First-principles data

[DFT (r2SCAN)] Ir6Sn5B2 (P-62m): imaginary dielectric function ε2 (interband only) at 0.5 eV = 24, imaginary dielectric function ε2 (interband only) at 0.75 eV = 38, imaginary dielectric function ε2 (interband only) at 1 eV = 36, imaginary dielectric function ε2 (interband only) at 1.25 eV = 27, imaginary dielectric function ε2 (interband only) at 1.5 eV = 17, imaginary dielectric function ε2 (interband only) at 2 eV = 17
[DFT (r2SCAN)] MgPtAuIn (P4mm): imaginary dielectric function ε2 (interband only) at 3 eV = 8.7, imaginary dielectric function ε2 (interband only) at 5 eV = 5.1
[r2SCAN+rVV10] SrAgSb2 (Pnma): imaginary dielectric function ε2 (interband only) at 0.5 eV = 53, imaginary dielectric function ε2 (interband only) at 0.75 eV = 29, imaginary dielectric function ε2 (interband only) at 1 eV = 18, imaginary dielectric function ε2 (interband only) at 1.25 eV = 14, imaginary dielectric function ε2 (interband only) at 1.5 eV = 11, imaginary dielectric function ε2 (interband only) at 2 eV = 11
[DFT (r2SCAN)] Sr5Zn3 (P4/mmm): imaginary dielectric function ε2 (interband only) at 3 eV = 3.7, imaginary dielectric function ε2 (interband only) at 5 eV = 3.6
[r2SCAN+rVV10] Sr2Ge2Sb (P4/mbm): imaginary dielectric function ε2 (interband only) at 3 eV = 8.0, imaginary dielectric function ε2 (interband only) at 5 eV = 5.1
[DFT (r2SCAN)] Ni2SnP (Pnma): imaginary dielectric function ε2 (interband only) at 0.5 eV = 60, imaginary dielectric function ε2 (interband only) at 0.75 eV = 32, imaginary dielectric function ε2 (interband only) at 1 eV = 29, imaginary dielectric function ε2 (interband only) at 1.25 eV = 36, imaginary dielectric function ε2 (interband only) at 1.5 eV = 32, imaginary dielectric function ε2 (interband only) at 2 eV = 19
[DFT (r2SCAN)] filled beta-Mn-type Mo3Pt2N: imaginary dielectric function ε2 (interband only) at 3 eV = 24, imaginary dielectric function ε2 (interband only) at 5 eV = 11
[DFT (r2SCAN)] Sc4Ag3Ga (P4/mmm): imaginary dielectric function ε2 (interband only) at 3 eV = 9.1, imaginary dielectric function ε2 (interband only) at 5 eV = 8.0
[DFT (r2SCAN)] MgIn2Ga6 (P6/mmm): imaginary dielectric function ε2 (interband only) at 3 eV = 12, imaginary dielectric function ε2 (interband only) at 5 eV = 2.9
[DFT (r2SCAN)] BaIn2Sn2 (I4/mmm): imaginary dielectric function ε2 (interband only) at 3 eV = 15, imaginary dielectric function ε2 (interband only) at 5 eV = 4.3
[DFT (r2SCAN)] TiTaW2 (F-43m): imaginary dielectric function ε2 (interband only) at 0.5 eV = 62, imaginary dielectric function ε2 (interband only) at 0.75 eV = 17, imaginary dielectric function ε2 (interband only) at 1 eV = 11, imaginary dielectric function ε2 (interband only) at 1.25 eV = 9.6, imaginary dielectric function ε2 (interband only) at 1.5 eV = 11, imaginary dielectric function ε2 (interband only) at 2 eV = 19
[DFT (r2SCAN)] CaCu3Al2 (P6/mmm): imaginary dielectric function ε2 (interband only) at 3 eV = 6.7, imaginary dielectric function ε2 (interband only) at 5 eV = 6.5
[DFT (r2SCAN)] Hf2Ni2Be15 (R-3m): imaginary dielectric function ε2 (interband only) at 0.5 eV = 101, imaginary dielectric function ε2 (interband only) at 0.75 eV = 49, imaginary dielectric function ε2 (interband only) at 1 eV = 40, imaginary dielectric function ε2 (interband only) at 1.25 eV = 31, imaginary dielectric function ε2 (interband only) at 1.5 eV = 25, imaginary dielectric function ε2 (interband only) at 2 eV = 16
[DFT (r2SCAN)] SrNiAgGe2 (I-4m2): imaginary dielectric function ε2 (interband only) at 0.5 eV = 35, imaginary dielectric function ε2 (interband only) at 0.75 eV = 18, imaginary dielectric function ε2 (interband only) at 1 eV = 13, imaginary dielectric function ε2 (interband only) at 1.25 eV = 11, imaginary dielectric function ε2 (interband only) at 1.5 eV = 9.7, imaginary dielectric function ε2 (interband only) at 2 eV = 8.0
[DFT (r2SCAN)] Ca2IrInC (P4/mmm): imaginary dielectric function ε2 (interband only) at 3 eV = 7.2, imaginary dielectric function ε2 (interband only) at 5 eV = 4.7
[DFT (r2SCAN)] MnNi3Al2 (P-3m1): imaginary dielectric function ε2 (interband only) at 3 eV = 9.4, imaginary dielectric function ε2 (interband only) at 5 eV = 8.0